Simulation summary

Calculations on a native hafnium interstitial (Hf_i) in ordered Hf0.5Zr0.5O2 in P-4m2, tetragonal with r2SCAN with HSE06 band edges (remark: further charges may be stable) yield a no. of unpaired electrons for defect charge +4 of 0.00, a no. of unpaired electrons for defect charge +2 of 0.00, a no. of unpaired electrons for defect charge +1 of 1 and a no. of unpaired electrons for defect charge 0 of 0.00.

Calculations on a native calcium interstitial (Ca_i) in CaTe2O5 in P21/c, monoclinic with r2SCAN with HSE06 band edges yield a no. of unpaired electrons for defect charge +2 of 0.00, a no. of unpaired electrons for defect charge +1 of 1 and a no. of unpaired electrons for defect charge 0 of 0.00.